Calculated properties

HfZrTaTiO8 (P2) by optPBE-vdW => computed band gap 0.0 eV
SrZn₂AlGe (No. 5) by r²SCAN => computed band gap 0.0 eV
(100) ZrIr₂In surface (No. 139), 8.6 Å film by HSE06 => computed band gap 0.0 eV
(100) Ir₄Pt₅ surface (No. 139), 8.2 Å film by HSE06 => computed band gap 0.0 eV
IrAsTe (No. 31) by sX-LDA (remark: doubtful: the gap is so narrow that the bands may be crossed or inverted) => computed band gap 0.1 eV
Ti2VSe6 (C2/m) by HSE06+D3(BJ) => computed band gap 0.0 eV
(101̄0) Mn₃Cu₄Ge₂ surface (No. 189), 17.9 Å film by HISS => computed band gap 0.0 eV
(001) Ca₂AgN surface (No. 63), 4.9 Å film by HSE12+SOC => computed band gap 0.0 eV
(110) MgRuCoGe surface (No. 216), 10.4 Å film by HSE06 => computed band gap 0.0 eV
Cs3K3TeS2Se3 (R3) by HSE06 => computed band gap 1.9 eV
L21 TiCo₂Si by PBEsol => computed band gap 0.0 eV
Ta2Nb5 (R-3m), (10-11) surface, 7.9 Å film by HSE06 => computed band gap 0.0 eV